First-principles data

At the r2SCAN on r2SCAN+rVV10 geometries level, a surface Ni atom (bonded to 6 Al and 4 Ni, and to C of the adsorbate; 0.1 Å above the adsorbate-free surface's top heavy atom) beside intact adsorbed CF2 on bare NiAl(110) (coverage 1.08 per nm²) (remark: at best metastable, as a reacted form is lower) shows a net Bader charge of the nickel atom in the ground state of -1.19 e and a q_Bader(Ni) with the core hole (hole charge included) of -0.53 e.